Computed values

At the rev-vdW-DF2 level, solid Ga(C8H14NO)(NMe2)2 (C8H14NO has SMILES CC([O-])=CC(C)=NC(C)C) (P21/c molecular crystal with 4 formula units in the primitive unit cell) shows a lowest Γ-point optical phonon wavenumber of 27 cm⁻¹.